DFT results

Formula & Symmetry & Functional & D$_{calc}$ [g/cm³] & ΔE vs. competing phases [meV/atom] & E$_{coh}$ per atom [eV per atom] & Density of states at the Fermi level [per eV per atom] & observed \\
\hline
manganese ferrite & Pmma & DFT-r2SCAN & 5.09 & 48 & 5.16 & 0.28 & MnFe2O4 (spinel, Fd-3m): density = 5 g/cm³ (293 K) \\